Simulation summary

With r²SCAN, we obtain for NaK2Br3 (space group No. 139) an electron effective mass m* of 0.38 m_e.